DFT results

ZnF$_{2}$/W(110) adsorption system by detailed balance with unit sticking on r2SCAN+rVV10//rev-vdW-DF2 (remark: the same calculation in rev-vdW-DF2 missed its lab check on binding energies; an adsorbate has partly split; some starts fell apart, so it may be short-lived) → log10 of the desorption rate constant in s⁻¹ at 200 °C -15.8, log10 of the desorption rate constant in s⁻¹ at 300 °C -10.5, log10 of the desorption rate constant in s⁻¹ at 400 °C -6.8
AlCl3(ads) on Al3Ta(110) with Al termination by detailed balance with unit sticking on optB88-vdW//rev-vdW-DF2 (remark: the same calculation in rev-vdW-DF2 missed its lab check on binding energies) → log10 of the desorption rate constant in s⁻¹ at 200 °C -7.2, log10 of the desorption rate constant in s⁻¹ at 300 °C -3.1, log10 of the desorption rate constant in s⁻¹ at 400 °C -0.3
adsorbed CH$_{3}$CHCHC(CH$_{3}$)O on Co/Si-terminated CoSi$_{2}$(110) by detailed balance with unit sticking on optB88-vdW//rev-vdW-DF2 (remark: the same calculation in rev-vdW-DF2 missed its lab check on binding energies) → log10 of the desorption rate constant in s⁻¹ at 200 °C -3.1, log10 of the desorption rate constant in s⁻¹ at 300 °C 0.8, log10 of the desorption rate constant in s⁻¹ at 400 °C 3.5
adsorbed PF$_{3}$ on the Ru/Si-terminated (110) surface of CsCl-type RuSi by detailed balance with unit sticking on RPBE//rev-vdW-DF2 (remark: the same calculation in rev-vdW-DF2 missed its lab check on binding energies) → log10 of the desorption rate constant in s⁻¹ at 200 °C 7.2, log10 of the desorption rate constant in s⁻¹ at 300 °C 8.8, log10 of the desorption rate constant in s⁻¹ at 400 °C 9.9
RuOF$_{2}$/Ru(0001) adsorption system by detailed balance with unit sticking on RPBE//rev-vdW-DF2 (remark: the same calculation in rev-vdW-DF2 missed its lab check on binding energies; some starts fell apart, so it may be short-lived) → log10 of the desorption rate constant in s⁻¹ at 200 °C -12.5, log10 of the desorption rate constant in s⁻¹ at 300 °C -7.2, log10 of the desorption rate constant in s⁻¹ at 400 °C -3.6
Rh(CH2CHCH2)(CO)2 adsorbed on Rh(211) by detailed balance with unit sticking on rev-vdW-DF2 (remark: this method missed its lab check on binding energies) → log10 of the desorption rate constant in s⁻¹ at 200 °C -27.2, log10 of the desorption rate constant in s⁻¹ at 300 °C -19.3, log10 of the desorption rate constant in s⁻¹ at 400 °C -13.7
C$_{2}$H$_{4}$/Mo(111) adsorption system by detailed balance with unit sticking on RPBE//rev-vdW-DF2 (remark: the same calculation in rev-vdW-DF2 missed its lab check on binding energies) → log10 of the desorption rate constant in s⁻¹ at 200 °C 8.1, log10 of the desorption rate constant in s⁻¹ at 300 °C 9.6, log10 of the desorption rate constant in s⁻¹ at 400 °C 10.6
CH2CHOH adsorbed on Co(0001) by detailed balance with unit sticking on r2SCAN+rVV10//rev-vdW-DF2 (remark: the same calculation in rev-vdW-DF2 missed its lab check on binding energies) → log10 of the desorption rate constant in s⁻¹ at 200 °C 4.5, log10 of the desorption rate constant in s⁻¹ at 300 °C 6.7, log10 of the desorption rate constant in s⁻¹ at 400 °C 8.3
SiH$_{2}$Br$_{2}$ on Si-terminated C54-TiSi$_{2}$(111) by detailed balance with unit sticking on r2SCAN+rVV10//rev-vdW-DF2 (remark: the same calculation in rev-vdW-DF2 missed its lab check on binding energies; some starts fell apart, so it may be short-lived) → log10 of the desorption rate constant in s⁻¹ at 200 °C 10.6, log10 of the desorption rate constant in s⁻¹ at 300 °C 11.6, log10 of the desorption rate constant in s⁻¹ at 400 °C 12.3
H$_{2}$ on a ScSi(010) surface terminated by both Sc and Si atoms (indexed with c < a < b) by detailed balance with unit sticking on optB88-vdW//rev-vdW-DF2 (remark: the same calculation in rev-vdW-DF2 missed its lab check on binding energies) → log10 of the desorption rate constant in s⁻¹ at 200 °C 11.8, log10 of the desorption rate constant in s⁻¹ at 300 °C 12.1, log10 of the desorption rate constant in s⁻¹ at 400 °C 12.2
SiH$_{2}$I$_{2}$(ads) on the mixed Mo–Si termination of tetragonal MoSi$_{2}$(110) by detailed balance with unit sticking on r2SCAN+rVV10//rev-vdW-DF2 (remark: the same calculation in rev-vdW-DF2 missed its lab check on binding energies) → log10 of the desorption rate constant in s⁻¹ at 200 °C -12.1, log10 of the desorption rate constant in s⁻¹ at 300 °C -7.0, log10 of the desorption rate constant in s⁻¹ at 400 °C -3.6
RhCl(PF3)2 on Si-terminated RhSi(011) in the MnP structure, indexed with b < a < c by detailed balance with unit sticking on r2SCAN+rVV10//rev-vdW-DF2 (remark: the same calculation in rev-vdW-DF2 missed its lab check on binding energies) → log10 of the desorption rate constant in s⁻¹ at 200 °C -25.3, log10 of the desorption rate constant in s⁻¹ at 300 °C -17.8, log10 of the desorption rate constant in s⁻¹ at 400 °C -12.6
Si$_{3}$H$_{8}$ adsorbed on the NiSi (010) facet terminated by nickel and silicon (b axis shortest, c axis longest) by detailed balance with unit sticking on optB88-vdW//rev-vdW-DF2 (remark: the same calculation in rev-vdW-DF2 missed its lab check on binding energies; an adsorbate has partly split; some starts fell apart, so it may be short-lived) → log10 of the desorption rate constant in s⁻¹ at 200 °C 2.6, log10 of the desorption rate constant in s⁻¹ at 300 °C 5.4, log10 of the desorption rate constant in s⁻¹ at 400 °C 7.3
IrF$_{5}$ on the Si-terminated IrSi(011) surface (axes b < a < c) by detailed balance with unit sticking on RPBE//rev-vdW-DF2 (remark: the same calculation in rev-vdW-DF2 missed its lab check on binding energies; some starts fell apart, so it may be short-lived) → log10 of the desorption rate constant in s⁻¹ at 200 °C -27.7, log10 of the desorption rate constant in s⁻¹ at 300 °C -19.7, log10 of the desorption rate constant in s⁻¹ at 400 °C -14.1
Al(C$_{2}$H$_{5}$)$_{2}$I adsorbate on Al-terminated γ-TiAl (110) by detailed balance with unit sticking on r2SCAN+rVV10//rev-vdW-DF2 (remark: the same calculation in rev-vdW-DF2 missed its lab check on binding energies; some starts fell apart, so it may be short-lived; the slab's lower magnetic state isn't used) → log10 of the desorption rate constant in s⁻¹ at 200 °C 1.6, log10 of the desorption rate constant in s⁻¹ at 300 °C 4.5, log10 of the desorption rate constant in s⁻¹ at 400 °C 6.5
NO adsorbed on N-terminated ε-TaN(10-11) by detailed balance with unit sticking on optB88-vdW//rev-vdW-DF2 (remark: the same calculation in rev-vdW-DF2 missed its lab check on binding energies) → log10 of the desorption rate constant in s⁻¹ at 200 °C -29.8, log10 of the desorption rate constant in s⁻¹ at 300 °C -21.6, log10 of the desorption rate constant in s⁻¹ at 400 °C -15.9
adsorbed H$_{2}$O on N/Ti-terminated TiN(100) by detailed balance with unit sticking on optB88-vdW//rev-vdW-DF2 (remark: the same calculation in rev-vdW-DF2 missed its lab check on binding energies) → log10 of the desorption rate constant in s⁻¹ at 200 °C 9.2, log10 of the desorption rate constant in s⁻¹ at 300 °C 10.2, log10 of the desorption rate constant in s⁻¹ at 400 °C 10.8
SiCl$_{2}$F$_{2}$ on Si-terminated Mo$_{3}$Si(110) by detailed balance with unit sticking on r2SCAN+rVV10//rev-vdW-DF2 (remark: the same calculation in rev-vdW-DF2 missed its lab check on binding energies) → log10 of the desorption rate constant in s⁻¹ at 200 °C 12.5, log10 of the desorption rate constant in s⁻¹ at 300 °C 13.0, log10 of the desorption rate constant in s⁻¹ at 400 °C 13.3
C2H6 adsorbed on Al/Sc-terminated Al3Sc(111) by detailed balance with unit sticking on optB88-vdW//rev-vdW-DF2 (remark: the same calculation in rev-vdW-DF2 missed its lab check on binding energies) → log10 of the desorption rate constant in s⁻¹ at 200 °C 11.2, log10 of the desorption rate constant in s⁻¹ at 300 °C 11.7, log10 of the desorption rate constant in s⁻¹ at 400 °C 12.0
CH$_{3}$NC(CH$_{3}$)NCH$_{2}$/Ir(111) adsorption system by detailed balance with unit sticking on RPBE//rev-vdW-DF2 (remark: the same calculation in rev-vdW-DF2 missed its lab check on binding energies) → log10 of the desorption rate constant in s⁻¹ at 200 °C 3.2, log10 of the desorption rate constant in s⁻¹ at 300 °C 6.0, log10 of the desorption rate constant in s⁻¹ at 400 °C 8.0
NiCp(NO) adsorbed on Si-terminated NiSi2(111) by detailed balance with unit sticking on r2SCAN+rVV10//rev-vdW-DF2 (remark: the same calculation in rev-vdW-DF2 missed its lab check on binding energies) → log10 of the desorption rate constant in s⁻¹ at 200 °C -1.8, log10 of the desorption rate constant in s⁻¹ at 300 °C 1.5, log10 of the desorption rate constant in s⁻¹ at 400 °C 3.8
Ti(CH3)2Cp2 adsorbed on Si-terminated TiSi(210) (axes b < c < a) by detailed balance with unit sticking on rev-vdW-DF2 (remark: this method missed its lab check on binding energies) → log10 of the desorption rate constant in s⁻¹ at 200 °C 6.8, log10 of the desorption rate constant in s⁻¹ at 300 °C 8.7, log10 of the desorption rate constant in s⁻¹ at 400 °C 9.9
adsorbed AlH$_{2}$(CH$_{3}$) on Al/Ni-terminated NiAl(110) by detailed balance with unit sticking on rev-vdW-DF2 (remark: this method missed its lab check on binding energies) → log10 of the desorption rate constant in s⁻¹ at 200 °C -4.9, log10 of the desorption rate constant in s⁻¹ at 300 °C -1.0, log10 of the desorption rate constant in s⁻¹ at 400 °C 1.6
SiI2 adsorbed on Si-terminated PtSi(011) (axes b < a < c) by detailed balance with unit sticking on RPBE//rev-vdW-DF2 (remark: the same calculation in rev-vdW-DF2 missed its lab check on binding energies) → log10 of the desorption rate constant in s⁻¹ at 200 °C 3.8, log10 of the desorption rate constant in s⁻¹ at 300 °C 6.1, log10 of the desorption rate constant in s⁻¹ at 400 °C 7.7